DFT results

| Formula | Symmetry | System | Functional | Remark | Result |
|---|---|---|---|---|---|
| Sr₂MnPt₇P₃ | F222 | B_P defect (4-fold site), 1 in 6 | GGA-PBEsol | - | electronic density of states near the Fermi level (within about 0.4 eV) 0.447 states/eV per atom; spin polarization near E_F 8.34 %; total spin moment per cell 9.159 μB; maximum site-projected spin moment 4.060 μB |
| (010)-oriented RhPd₅ surface | Cmmm | 17.4 Å film | r2SCAN+D3(BJ)-ATM | - | work function φ 5.0 eV |
| Pt3Cu4 | R3 | - | GGA-PBEsol | - | mean atomic volume 13 Å3/atom |
| Hf₃Zr₃FeBi₂ | P31m | Ti_Zr defect, 1 in 9 | optB88-vdW | doubtful: it includes the strain energy of another functional's geometry | substitutional energy 0.3 eV |
| (112̄0)-oriented CsBrF₆ surface | R3̄m | 8.6 Å film | HSE06 | - | computed lowest direct band-gap energy E_dir 4.660 eV |
| Sc2InN3 | Pmmm | Zn substituting for In, 1 in 4 | GGA-PBEsol | - | computed largest energy gap near the Fermi level 0.618 eV; computed highest occupied to lowest unoccupied eigenvalue gap 0.000 eV |
| Sr2Pt4GaAl3 | P-4m2 | neutral Pt-on-Al antisite (4-fold site), 30-atom cell, from the pure elements | GGA-PBEsol | - | ΔE_f 0.8 eV |
| GaAlS₂Se | Cm | V_Al⁰ defect, 30-atom cell | HSE06 | doubtful | total spin moment per cell 1 μB |
| Ni₃Fe₂Co | P1 | - | GGA-PBEsol | - | computed VBM–CBM gap 0.0 eV |
| (100)-oriented GdTe₂ surface | P4/nmm | 6.6 Å film | HISS | - | spin polarization near E_F -14.24 %; maximum site-projected spin moment 7.112 μB |
| (110)-oriented Co₅Si surface | P4/mmm | 3.6 Å film | HISS | doubtful: the cells may be in different spin or electronic states, so their differences needn't come from the stated change | net magnetization 1.6 μB/atom |
| (112̄0)-oriented SrCaCu₂P₂ surface | P3̄m1 | 4.0 Å film | HSE06 | - | computed VBM–CBM gap 1.6 eV |